First-principles data

hexagonal RhV3O9 in P63/mmc was studied in r²SCAN, where its E_f equals -2.17 eV atom⁻¹. Within r²SCAN, hexagonal CoNiP (11-21) (remark: on the CoP side of (11−21), next to Co and Ni) is found to have a r2SCAN dissociative adsorption energy of H2O (adjacent fragments) of -1.33 eV. tetragonal Ba3SrSn2RuO10 (001) in P4/nmm was studied in r²SCAN (remark: on (001), O next to Ba, H to Ba and O), where its transition-state energy ETS for dissociative adsorption of H2O (r²SCAN) equals -0.72 eV. PbThI6 in P-31c was studied in r2SCAN+rVV10, where its mass per unit volume equals 5.48 g/cm^3, its decomposition energy (negative if stable) equals 5 meV/atom and its cohesive energy Ec equals 3.42 eV atom⁻¹. tetragonal ScZrIr2 (311) in P4/mmm was studied in r²SCAN, where its surface energy per unit area equals 1.85 J m⁻². trigonal BeSi4Te in P3m1 was studied in r2SCAN+rVV10, where its modulus of rigidity (G) equals 57 GPa and its Young's modulus equals 139 GPa. Within r2SCAN+rVV10, cubic Mg30SnTe32 (211) in P-43m is found to have a surface energy per unit area of 0.61 J m⁻². triclinic Bi2Hg3OF10 in P1 was studied in DD-r2SCANH with spin-orbit coupling, where its energy by which the lowest direct gap exceeds the band gap with the DD-r2SCANH functional equals 0.00 eV. cubic Tl2Mn2O7 (211) in Fd-3m was studied in r²SCAN, where its electron work function equals 5.49 eV. Within r²SCAN, monoclinic SrRh3O6 in C2/m (remark: the magnetic order is undecided) is found to have a maximum atomic magnetic moment μ_max of 0.23 Bohr magnetons, a volume magnetization μ0M of 0.05 T, a magnitude of the spin polarization at the Fermi level of 14 % and an energy gain of the FM state over the most stable alternative spin configuration of 0.0 meV per magnetic atom. Within HSE06, GaPO4 in I-4 is found to have an E_f of -2.25 eV atom⁻¹. In the lab, GaPO4 (trigonal, P3121) shows a formation enthalpy of -1413 kJ/mol. orthorhombic Ta4GaC2 in Cmcm was studied in r²SCAN, where its modulus of rigidity (G) equals 113 GPa and its Young's modulus equals 294 GPa.